First-principles data

stannite copper cadmium tin selenide, Mn atom occupying a Cu lattice site, doped with 10% manganese | r2SCAN (remark: doubtful: the moment doesn't fit the electron count, so bands are partly filled on this k-mesh) | net spin moment of the cell: 4.38 μB | largest spin moment on one atom: 4.371 μB
K2TeBr4I2 [I4/m], Bi atom occupying a Te lattice site, sublattice concentration 1/4 | LDA (remark: doubtful) | net spin moment of the cell: 0.019 μB | largest spin moment on one atom: 0.002 μB
GaAl5N6 [P3m1], neutral Al vacancy (site 1 of 5), 48-atom cell | PBEsol (remark: doubtful: the moment doesn't fit the electron count, so bands are partly filled on this k-mesh) | net spin moment of the cell: 1.874 μB | largest spin moment on one atom: 0.358 μB
NaCl-type tin monoselenide, Re atom occupying a Sn lattice site, sublattice concentration 1/16 | LDA (remark: doubtful: the moment doesn't fit the electron count, so bands are partly filled on this k-mesh) | net spin moment of the cell: 1.444 μB | largest spin moment on one atom: 0.728 μB
Ba2SrTi3O9 [Cmm2], neutral O vacancy (site 2 of 4), cell size N_atoms = 30 | r2SCAN (remark: doubtful: the moment doesn't fit the electron count, so bands are partly filled on this k-mesh) | net spin moment of the cell: 1.654 μB | largest spin moment on one atom: 0.198 μB
sodium peroxide (NaO) [P6_3/mmc], N atom occupying an O lattice site, sublattice concentration 1/16 | r2SCAN | net spin moment of the cell: 1 μB | largest spin moment on one atom: 0.429 μB
tetragonal perovskite strontium hafnate, Rh atom occupying a Sr lattice site, sublattice concentration 1/6 | SOGGA | net spin moment of the cell: 3.002 μB | largest spin moment on one atom: 2.228 μB
Na2TiTeO6 [R-3], neutral Ti-on-Te antisite, 40-atom cell | LDA+U (remark: doubtful: the moment doesn't fit the electron count, so bands are partly filled on this k-mesh) | net spin moment of the cell: 1.322 μB | largest spin moment on one atom: 0.111 μB
MnBiS2Br [C2/m], neutral S vacancy (4-fold site), cell size N_atoms = 30 | PBEsol (remark: not the ground state) | net spin moment of the cell: 30 μB | largest spin moment on one atom: 4.337 μB
MnAl5 [P-62m], neutral Mn vacancy, cell size N_atoms = 36 | PBEsol | net spin moment of the cell: 1.037 μB | largest spin moment on one atom: 0.975 μB
Cu7IrAl8O16 [C2/m], middle impurity pair | Hartree-Fock | net spin moment of the cell: 4 μB
InGa2P3 [P-4m2], neutral In vacancy, 24-atom cell | r2SCAN (remark: doubtful: the moment doesn't fit the electron count, so bands are partly filled on this k-mesh) | net spin moment of the cell: 1.466 μB | largest spin moment on one atom: 0.241 μB